Computed values

Task: estimate the r²SCAN ΔSCF on r²SCAN+rVV10 geometries result for a Si atom (bonded to O and 3 C) of intact adsorbed SiMe3(OMe) on dehydrated a-SiO2 surface carrying free OH groups (1.4 per nm²) alongside strained, exposed Si atoms (coverage 0.69 × 10¹⁴ cm⁻²) (remark: not checked against measurements; one small patch, and a learned potential made the glass; the surface is metastable, as it has a lower form).
Answer: core-level Si 2p3/2 binding-energy shift (relative to Si bonded to O and 3 C in gaseous SiMe3(OMe)) 1.52 eV, initial-state part of the Si 2p3/2 shift (relative to Si bonded to O and 3 C in gaseous SiMe3(OMe)) 2.23 eV and final-state (screening) part of the Si 2p3/2 shift (relative to Si bonded to O and 3 C in gaseous SiMe3(OMe)) -0.71 eV